Calculated properties

Formula  Space group  Case  Method  Remark  Result
alpha-alumina  R$\bar{3}$c  complex formed by silicon at the aluminum position and chlorine at the oxygen position (SiAl–ClO), global-minimum configuration found for each charge state  hybrid DFT (HSE06)  not checked against measurements  transition level above valence band (0/-1) 7.24 eV; pressure coefficient of the transition level's height above the valence band (0/-1) 22 meV/GPa; pressure coefficient of the transition level's depth below the conduction band (0/-1) 29 meV/GPa
($\bar{1}$11) facet of monoclinic ZrO$_{2}$ hydroxylated to 4.5 bridging OH sites per nm²  -  band of the Hf-Cl stretch of Cl bonded to Hf (mixed with the Hf-O stretch of O bonded to Hf and three Zr; one mode per cell) at the reacting site after the step O-H* + O-HfCl3* → (O)2HfCl2* + HCl (earlier: HfCl4 binds at O-H and loses Cl as HCl), supercell cross-section 1.3 nm²  r²SCAN+rVV10  such values missed their lab check in r2SCAN+rVV10; the product may have lower forms; less sure, as it couples to atoms that were held  harmonic wavenumber 352 cm-1; harmonic wavenumber with D in place of H 352 cm-1
amorphous InZnO_x (In/Zn = 5/1)  -  In atom (bonded to 6 O; 3.99 Å from the defect) at an O vacancy with one H 4.1 Å away (charge +1; as H on metal; the missing O was bonded to 4 In; the metals nearest to the vacant site are In at 2.2 Å, In at 2.3 Å, In at 2.5 Å, In at 2.7 Å and Zn at 2.9 Å)  DFT (r2SCAN)  not checked against measurements; a learned potential made the glass; without the cell's charged background, about 0.2 eV higher per unit of positive charge; with the core hole its sign may differ  initial-state In 1s binding-energy shift (relative to its element's mean in the defect-free film) 0.00 eV; initial-state In 1s binding-energy shift (relative to the same atom without the defect) -0.15 eV
a-In–Ga–Zn–O with cation ratio In:Ga:Zn = 5:1:6  -  O atom (bonded to 2 In and 1 Zn; 2.85 Å from the defect) at interstitial H (charge -1; as H on metal; nearest metals Zn at 1.6 Å, In at 2.0 Å, In at 3.3 Å, In at 3.3 Å and Zn at 3.4 Å)  DFT (r2SCAN)  such values missed their lab check; a learned potential made the glass; usually not the lowest form at this charge; the sign means little, as η is near 1  quadrupole coupling C_Q of ¹⁷O -2.90 MHz; field-gradient asymmetry η 0.95
alpha-germanium  -  gallium-vacancy complex (VGe–GaGe), at the measured lattice, charge 0, spin 1/2, about Cs symmetry, nucleus: Ge with 3 Ge at 2.47 to 2.48 Å, with the most spin  hybrid DFT (HSE06)  sensitive to the k-mesh  net spin on the atom (in its Voronoi cell) 0.384 electrons; net s spin on the atom (in its PAW sphere) 0.056 electrons; net p spin on the atom (in its PAW sphere) 0.166 electrons; net d spin on the atom (in its PAW sphere) -0.001 electrons
adsorbate-free GaN(10$\bar{1}$0)  -  recoil ejection of Ga from the surface, Ga sitting 0.26 Å below the top atom, 3-fold coordinated to substrate N, kicked straight out along the normal, lateral cell area 0.99 nm², 0 K  DFT (r2SCAN)  not checked against measurements  frozen-atom removal energy (to take neutral Ga far away with every atom frozen) 8.93 eV
reaction Ru(Me-amd)2(CO)2* → Ru(CH3NC(CH3)NCH2)(Me-amd)(CO)2* + H* on Ru(0001) precovered with 12.6 Si per nm²  -  1.59 nm² cell, Me-amd: N,N'-dimethylacetamidinate  rev-vdW-DF2  this method missed its lab check on clean surfaces' barriers; the surface itself rearranges; the layer rearranges into a higher form than its reference, and a lower one may exist; an adsorbed state may be short-lived; the layer has a lower arrangement that the search missed; the search may have missed a lower arrangement of the layer  reverse activation barrier from the separately adsorbed products 3.12 eV
Ga$_{2}$O$_{3}$ (amorphous)  -  Ga atom (bonded to 4 O; 3.17 Å from the defect) at an O vacancy (charge 0; the missing O was bonded to 3 Ga; nearest metals Ga at 1.6 Å, Ga at 1.7 Å, Ga at 1.8 Å, Ga at 3.2 Å and Ga at 3.4 Å)  DFT (r2SCAN)  such values missed their lab check; a learned potential made the glass; the sign means little, as η is near 1  quadrupole coupling C_Q of ⁷¹Ga 14.9 MHz; field-gradient asymmetry η 0.94
pre-reactive complex for the protonolysis reaction ScBr$_{2}$I + HI → ScBrI$_{2}$ + HBr in the gas phase  -  in the singlet electronic state  ωB97X-D3(BJ)  -  Sc-Br distance (bond that the reaction breaks) 2.42 Å; Sc-Br Mayer bond order (bond that the reaction breaks) 1.09; H-I distance (bond that the reaction breaks) 1.62 Å; H-I Mayer bond order (bond that the reaction breaks) 0.96; Sc-I distance (bond that the reaction forms) 2.87 Å; Sc-I Mayer bond order (bond that the reaction forms) 0.48
conversion of HF and GeH(GeH$_{3}$)(SiH$_{3}$)$_{2}$ to GeF(GeH$_{3}$)(SiH$_{3}$)$_{2}$ and H$_{2}$ in an aqueous medium  -  undissociated solutes at 1 mol L⁻¹ in pure water, no explicit solvent molecules  LC-ωPBE-D3(BJ)/SMD//B3LYP-D4  checked against only a few measurements; the continuum hydrates HF too weakly  Gibbs energy of reaction at 25 °C -12.1 kJ/mol
amorphous Ga-Zn oxide (Ga:Zn = 5:1)  -  Ga atom (with a share of the trapped electrons; neighbours O at 1.84, 1.97 and 1.98 Å; nearest metal Ga at 2.41 Å; 3.88 Å from the defect) at interstitial H (charge -1; as a hydroxyl; nearest metals Ga at 2.4 Å, Ga at 2.6 Å, Ga at 2.7 Å, Zn at 3.0 Å and Ga at 3.2 Å)  DFT (r2SCAN)  a learned potential made the glass; metals trap two of the electrons  gain of s electrons in the atom's sphere (relative to the same atom without the defect) 0.14
S vacancy with added O near the interface of amorphous SiO$_{2}$ on monolayer MoS$_{2}$  -  within 1L MoS$_{2}$, 1.5 Å away from interface no. 1  HSE06+D3(BJ)  one site in one model; not checked against measurements  passivation reaction energy (negative if exothermic) exchanging atoms with O2 molecules (Fermi level at mid-gap of monolayer MoS2) -4.12 eV; passivation reaction energy (negative if exothermic) from H2O, releasing H2 (Fermi level at mid-gap of monolayer MoS2) -1.50 eV
clean Ti(0001) surface  -  O atom (in C6H5CoO; bonded to C, and to 3 Ti of the surface) of the adsorbed product of the step CoCp(CO)2 → Co(C5H5)(CO)* + CO*, coverage 0.84 × 10¹⁴ cm⁻²  PBEsol ΔSCF on r²SCAN+rVV10 geometries  its lab check passed, but had no case like this; the product may have lower forms  core-level O 1s binding energy (from the Fermi level, calibrated to one measured line) 532.34 eV
3C-silicon carbide  F$\bar{4}$3m  manganese at the silicon position (MnSi), total magnetic moment 4 μB for q = -1 and 5 μB for q = -2  hybrid DFT (HSE06)  such values missed their lab check  relaxation energy (charge -1, from the geometry of charge -2) 0.34 eV; Huang Rhys factor (charge -1, from the geometry of charge -2) 5.0; effective phonon energy (charge -1, along the -1/-2 configuration coordinate) 59 meV; relaxation energy (charge -2, from the geometry of charge -1) 0.36 eV; Huang Rhys factor (charge -2, from the geometry of charge -1) 5.2; effective phonon energy (charge -2, along the -1/-2 configuration coordinate) 62 meV
C$_{2}$H$_{2}$ on aluminum-terminated D0₂₃-structured ZrAl$_{3}$(110)  -  -  detailed balance with unit sticking on RPBE//rev-vdW-DF2  the same calculation in rev-vdW-DF2 missed its lab check on binding energies  log10 of the desorption rate constant in s⁻¹ (200 °C) -2.1; log10 of the desorption rate constant in s⁻¹ (300 °C) 1.2; log10 of the desorption rate constant in s⁻¹ (400 °C) 3.6
wurtzite ZnO(10$\bar{1}$0), initially bare, with O replaced by 2 F at 4.5 per nm²  -  recoil ejection of ZnF from the surface, outward-normal kick to the whole ZnF group incl. shared ligands, 1 Zn-O, 4 Zn-F and 1 F-Zn bonds to the surface, Zn 0.88 Å below the highest atom, 1.34 nm² cell, 0 K, one trajectory, 7.219 eV recoil  r²SCAN molecular dynamics  may be off, as the trajectory didn't conserve energy well  gain in potential energy (at 129.2 fs) 3.98 eV; gain in potential energy (at 164.12 fs) 4.56 eV; gain in potential energy (at 199.18 fs) 5.46 eV; gain in potential energy (at 235.18 fs) 5.47 eV
Mo (molybdenum)  Im$\bar{3}$m  C_i–P_Mo defect pair, separated by 3.54 Å, 2 host atoms adjacent to both, 6 Mo around C, 108-site supercell  DFT (r2SCAN)  -  change in the relaxation volume on pairing 0.0 Å³; largest displacement of a host atom 0.39 Å; Bader charge of C -1.49 e; shortest C-Mo distance 1.95 Å; Bader charge of P -1.00 e; shortest P-Mo distance 2.67 Å
wurtzite aluminum nitride  P6$_{3}$mc  complex formed by the nitrogen vacancy and beryllium at the aluminum position (VN–BeAl), charge state +1, Cs symmetry  HSE06 at r²SCAN's lattice  -  mean distance from Be to 3 N neighbours (for the defect's Be) 1.707 Å
a-Al$_{2}$O$_{3}$ on a-InGaZn$_{4}$O$_{7}$  -  O atom (bonded to 1 Al at 1.71 Å and 2 Zn at 1.90 to 1.93 Å; 4.3 Å from the defect's centre; 0.1 Å into the amorphous Al2O3 from the interface) at an O vacancy with 2 N in place of 2 O beside it (charge 0; 1.3 Å into the amorphous Al2O3 from the interface) in a stack  PBEsol ΔSCF on HSE06 geometries  atoms' shifts narrowly missed their lab check; one small model of the interface; includes a wider rearrangement of the stack; atoms move off their sites  core-level O 1s binding-energy shift (relative to the mean line inside the amorphous Al2O3 without the defect) -1.00 eV; initial-state part of the O 1s shift (relative to the mean line inside the amorphous Al2O3 without the defect) -0.38 eV; final-state (screening) part of the O 1s shift (relative to the mean line inside the amorphous Al2O3 without the defect) -0.62 eV
F-substituted 2H-WS$_{2}$ (P63/mmc, 6.25% of the S sublattice, 2.3×10²¹ dopants/cm³)  -  3D bulk layered phase, charge-neutral ordered dopants, undoped r2SCAN+rVV10 cell, dopant site with only a mirror plane (m), no spin-orbit  r²SCAN on r²SCAN+rVV10 geometries  not checked against measurements; another form is close in energy, and other methods may prefer it  magnetic moment per dopant 1 μB; magnetic moment on F 0.05 μB; magnetic moment on F's neighbors 0.76 μB
SiH$_{3}$SiHSiH$_{3}$/(CH$_{3}$)$_{3}$CN-covered tetragonal MoSi$_{2}$(112) (Si-terminated, 2.4 (CH$_{3}$)$_{3}$CN/nm²)  -  cell cross-section 1.65 nm^2  r²SCAN+rVV10//rev-vdW-DF2  the same calculation in rev-vdW-DF2 missed its lab check on clean surfaces; the layer rearranges into a higher form than its reference, and a lower one may exist  formation energy (against SiH4(g) and H2(g)) -0.58 eV
Sn 4-atom cluster on dimerized Si(100)-(2×1) carrying a single H on every dimer atom  -  most favorable stacked or standing-up configuration  r²SCAN+rVV10  -  shortest Sn-Sn distance within the cluster 2.78 Å; shortest distance to a surface H atom 2.40 Å; net Bader charge on the cluster 0.12 e; net Hirshfeld spin moment on the cluster 0.0 μB; adhesion energy against the free cluster frozen in this shape (positive if bound) 0.65 eV
o-hafnium oxide  Pca2$_{1}$  complex formed by magnesium at the hafnium position and magnesium at the hafnium position (MgHf–MgHf), charge -1, spin 1/2, about C1 symmetry, nucleus: O with 1 O at 1.33 Å, 2 Mg at 2.25 to 2.30 Å and 1 Hf at 2.50 Å, 1.33 Å from the atom with the most spin  DD-PBE0 on HSE06 geometries  this charge is never the stable one; the electron may be partly the host's own  isotropic ¹⁷O hyperfine coupling a -28.4 MHz; axial ¹⁷O hyperfine coupling b (A∥ = a + 2b) -74.3 MHz; net spin on the atom (in its Voronoi cell) 0.420 electrons
near-interface As vacancy at Al$_{2}$O$_{3}$ on As-terminated In$_{0.5}$Ga$_{0.5}$As(001)  -  1.1 Å into the In0.5Ga0.5As from interface 1, the upper As-terminated (001) face of In0.5Ga0.5As against Al2O3, at a site bonded to 1 Al + 1 Ga + 1 In, Fermi level at the VBM of In0.5Ga0.5As, against grey As  HISS  one site in one model; a charge may be bound only by the small cell; not checked against measurements  formation energy (charge 0) 1.87 eV
an O vacancy near the interface of Hf0.5Zr0.5O2/SiO2 on Si(001)  -  1.0 Å into the amorphous SiO2 from interface 4, the lower (001) face of Si against SiO2, at a site bonded to 2 Si, Fermi level at the VBM of Si, against O2 molecules  hybrid DFT (HSE06)  one site in one model; not checked against measurements  formation energy (charge +1) 5.94 eV; formation energy (charge 0) 4.93 eV
a-In–Ga–Zn–O with cation ratio In:Ga:Zn = 3:1:1  -  Zn atom (bonded to 4 O; 3.62 Å from the defect) at an O vacancy holding one H (charge +1; as H on metal; the missing O was bonded to 3 In and 1 Zn; nearest metals In at 2.1 Å, In at 2.2 Å, Zn at 2.6 Å, In at 2.7 Å and Zn at 2.9 Å)  DFT (r2SCAN)  such values missed their lab check; a learned potential made the glass  quadrupole coupling C_Q of ⁶⁷Zn 14.6 MHz; field-gradient asymmetry η 0.56
gaseous NbCl5(SMe2)  -  name: pentachloro(dimethyl sulfide)niobium  ωB97M-V//ωB97X-D3(BJ)  -  S 3p share of the orbital emptied by vertical ionization 67 %; Cl 3p share of the orbital emptied by vertical ionization 19 %; H 1s share of the orbital emptied by vertical ionization 8 %; root-mean-square radius of the orbital emptied by vertical ionization 2.1 Å
C (carbon)  Fd$\bar{3}$m  complex formed by a native carbon interstitial and a native carbon interstitial (C$_\text{i}$–C$_\text{i}$), charge -1, C1 symmetry, local vibrational mode: the 4th highest of 9 found about its light atoms  DFT (r2SCAN)  -  isotope shift of the harmonic wavenumber (¹³C in place of ¹²C at both of the defect's C) -30.6 cm-1
amorphous SiO$_{2}$ slab bearing 4.1 OH per square nanometer of surface  -  band of the rock of CH3 bonded to Si (the higher in wavenumber of 2 such; 2 modes per cell) at the reacting site after the step O-H* + SiMe3(OEt) → O-SiMe2(OEt)* + CH4, supercell cross-section 1.5 nm²  rev-vdW-DF2  such values missed their lab check in r2SCAN+rVV10; one small patch, and a learned potential made the glass; the product may have lower forms  harmonic wavenumber (intensity-weighted mean) 832 cm-1
Ti(C6H6)2 adsorbed on Si-terminated C54-TiSi2(111) precovered with 13.2 H per nm²  -  1.82 nm² cell  rev-vdW-DF2  the surface itself rearranges; the layer rearranges into a lower form than its reference; the layer has a lower arrangement that the search missed; the search may have missed a lower arrangement of the layer; may include a further rebuilding of the surface  net Bader charge on the adsorbate 0.24 e; work function change on adsorption -0.80 eV; highest harmonic wavenumber of the adsorbate 3127 cm-1
the reaction SiH2I2* → SiHI2* + H* on Co/Si-terminated CoSi(100) precovered with 20.5 Co per nm²  -  1.17 nm² cell  rev-vdW-DF2  this method missed its lab check on clean surfaces' barriers; the saddle is mainly another motion than the bond's breaking; it binds differently on the clean surface; the clean surface's value is doubtful; further bonds break past the saddle  energy of the transition state less that on the clean surface, both relative to the gas 0.50 eV
a-In–Ga–Zn–O with cation ratio In:Ga:Zn = 1:2:1  -  Zn atom (bonded to 4 O; 3.34 Å from the defect) at an O vacancy holding two H (charge +2; as one H on metal and a hydroxyl; the missing O was bonded to 1 In, 1 Ga and 1 Zn; nearest metals Zn at 1.9 Å, Ga at 2.1 Å, In at 2.9 Å, Ga at 3.3 Å and Ga at 3.3 Å)  DFT (r2SCAN)  not checked against measurements; a learned potential made the glass; without the cell's charged background, about 0.2 eV higher per unit of positive charge; with the core hole its sign may differ  initial-state Zn 1s binding-energy shift (relative to its element's mean in the defect-free film) 0.31 eV; initial-state Zn 1s binding-energy shift (relative to the same atom without the defect) 0.99 eV